{"compound": "orthorhombic CuInPCl", "space_group": "I2₁2₁2₁", "system": "(001)-plane biaxial strain: +2%, cell clamped out of plane", "method": "GGA-PBEsol", "remark": "doubtful", "mean in-plane stress, positive in tension [GPa]": 2.245}
{"compound": "h-BN", "system": "under biaxial strain of -2% in the (0001) plane", "method": "rev-vdW-DF2", "mean in-plane stress, positive in tension [GPa]": -23.94}
{"compound": "orthorhombic BPS₄", "space_group": "I222", "system": "(001)-plane biaxial strain: +3.6%, cell clamped out of plane", "method": "r²SCAN+D3(BJ)", "mean in-plane stress, positive in tension [GPa]": 3.281}
{"compound": "orthorhombic NiAuSn₈", "space_group": "C222", "system": "under biaxial strain of -2% in the (001) plane", "method": "GGA-PBE", "mean in-plane stress, positive in tension [GPa]": -2.481}
{"compound": "tetragonal MoWO₆", "space_group": "P4mm", "system": "under biaxial strain of -1.2% in the (110) plane", "method": "CHGNet 0.3.0 (machine-learned potential)", "mean in-plane stress, positive in tension [GPa]": -4.718}
{"compound": "Ge2Ga2Te5", "space_group": "P-3m1", "system": "+2.4% biaxial strain in the (0001) plane", "method": "rVV10", "mean in-plane stress, positive in tension [GPa]": 1.291}
{"compound": "monoclinic GeSiN₂O", "space_group": "Cm", "system": "under biaxial strain of -1.5% in the (001) plane", "method": "GGA-PBE", "mean in-plane stress, positive in tension [GPa]": -4.219}
{"compound": "monoclinic GeSi₂", "space_group": "C2/m", "system": "under biaxial strain of +3% in the (001) plane", "method": "GGA-PBEsol", "mean in-plane stress, positive in tension [GPa]": 4.787}